Calculated properties

crystal & space group & system & theory & remark & result \\
\hline
MgCdHg$_{2}$Te$_{4}$ & Pmm2 & - & GGA-PBE & - & volume 36 Å³ per atom \\
TaNbC$_{2}$ & P$\bar{6}$m2 & (11$\bar{2}$0) surface, 4.5 Å film & r²SCAN & - & work function 3.9 eV \\
NaLiSiH6 & F-43m & (110) surface, 7.5 Å film & HSE06@PBE & - & electron affinity 2.6 eV \\
K$_{4}$ZnP$_{2}$ & R$\bar{3}$m & Zn-site Ga, under +3% of biaxial strain in the (0001) plane (on the ordered crystal's own axes), 1 in 4 & r²SCAN & doubtful & net spin moment of the cell 0.500 μB; largest spin moment on one atom 0.024 μB \\
Pb3Si2C & I-4m2 & (100) surface, 6.2 Å film & DFT-LDA & - & surface energy 0.4 J/m² \\
Cs$_{2}$AgInBr$_{5}$Cl & I4mm & - & GGA-PBEsol & - & formation energy -1.3 eV per atom \\
In$_{3}$Al$_{2}$AsSb$_{4}$ & Cm & In-site Pb (site 2 of 3), 1 in 9 & GGA-PBE & doubtful & substitution energy 0.8 eV \\
CaCdF4 & Pmmn & - & PET-MAD-S 1.6 (machine-learned potential) & - & lowest optical phonon at the zone centre (negative if imaginary) 94.77 cm⁻¹ \\
Mo4S5Se3 & Pm & neutral Se-on-S antisite (site 4 of 5), 24-atom cell, from the pure elements & vdW-DF-cx & doubtful: it includes the strain energy of another functional's geometry & formation energy 0.5 eV \\
epsilon-TiO & - & - & WC & - & density of states within about 0.4 eV of the Fermi level 0.203 states/eV per atom \\
Cs2NaAlCl6 & Fm-3m & neutral Cs vacancy, 30-atom cell, from the pure elements & GGA-PBEsol & - & formation energy 5.5 eV \\
TiNb$_{3}$C$_{2}$N$_{2}$ & P$\bar{6}$m2 & - & GGA-PBE & - & density of states within about 0.4 eV of the Fermi level 0.435 states/eV per atom \\